DFT results

compound  space group  method  result  experiment
triclinic Hg10GdLiSe4S8  P1, no. 1  r2SCAN+rVV10  density ρ 7.39 g/cm3; signed distance to the hull of all other phases (positive above) 78 meV per atom; E_coh per atom 2.51 eV atom⁻¹  -
tetragonal magnesium indium telluride  P-42m, no. 111  PBEsol  density ρ 5.25 g/cm3; signed distance to the hull of all other phases (positive above) -2 meV per atom  MgIn2Te4 (β-Cu2HgI4 type, I-42m): density = 5.39 g/cm³